- protonolysis reaction WO(NH2)2Cl2(g) + NH3(g) → WO(NH2)3Cl(g) + HCl(g): PBE0-D3(BJ)//ωB97X-D3(BJ) (remark: the same calculation in ωB97M-V missed its lab check on transition metals' reaction enthalpies) reaction enthalpy at 298 K 32.3 kJ/mol
- protolytic ligand substitution of InF3(g) with CH3CH(CH3)OH(g) that produces In(CH3CH(CH3)O)F2(g) and releases HF(g): r2SCAN-D4//ωB97X-D3(BJ) reaction enthalpy at 298 K 9.7 kJ/mol
- gas-phase reaction CH2CCHNCH2 → CH2NCHCCH + H: optB88-vdW//PBE0-D3(BJ) (remark: not checked against measurements) reaction enthalpy at 298 K 348.7 kJ/mol
- gas-phase oxygen transfer TaHCp2 + N2O → TaH(O)Cp2 + N2: PW6B95-D3(BJ)//ωB97X-D3(BJ) (remark: the same calculation in ωB97M-V missed its lab check on transition metals' reaction enthalpies; strong spin-orbit coupling is left out) reaction enthalpy at 298 K -454.6 kJ/mol
- ligand redistribution TiF4(g) + SiCl(CH3)3(g) → TiClF3(g) + SiF(CH3)3(g): ωB97M-V//ωB97X-D3(BJ) (remark: not checked against measurements) reaction enthalpy at 298 K -9.9 kJ/mol, Gibbs energy of reaction at 100 °C and 1 bar -14.6 kJ/mol, Gibbs energy of reaction at 200 °C and 1 bar -15.7 kJ/mol, Gibbs energy of reaction at 300 °C and 1 bar -16.9 kJ/mol, Gibbs energy of reaction at 400 °C and 1 bar -18.0 kJ/mol
- the gas-phase protolysis Ru(acac)2(CO)2 + N2H4 → Ru(NH2NH)(acac)(CO)2 + Hacac, Hacac: acetylacetone (enol), acac: acetylacetonate: PW6B95-D3(BJ)//ωB97X-D3(BJ) (remark: the same calculation in ωB97M-V missed its lab check on transition metals' reaction enthalpies) reaction enthalpy at 298 K 62.0 kJ/mol
- insertion TiI4(g) + GeH2(g) → Ti(GeH2I)I3(g): CCSD(T)//ωB97X-D3(BJ) (remark: the same calculation in ωB97M-V missed its lab check on transition metals' reaction enthalpies; a species has a lower, rearranged form) reaction enthalpy at 298 K -112.4 kJ/mol
- ligand redistribution SiH2I2(g) + AlI3(g) → SiHI3(g) + AlHI2(g): PW6B95-D3(BJ)//ωB97X-D3(BJ) (remark: not checked against measurements) reaction enthalpy at 298 K 62.8 kJ/mol